{"formula": "BaIn2", "sg": "P4/nmm", "case": "-1.5% [110] uniaxial strain", "xc": "PET-OMAD-S (machine-learned potential)", "energy relative to the unstrained cell [meV/atom]": 1.012, "uniaxial stress, positive in tension [GPa]": -0.651}
{"formula": "Na2CaNI", "sg": "P4/mmm", "case": "+1.5% [100] uniaxial strain", "xc": "PBE0+D4", "remark": "doubtful: it includes the strain energy of another functional's geometry", "energy relative to the unstrained cell [meV/atom]": 2.968}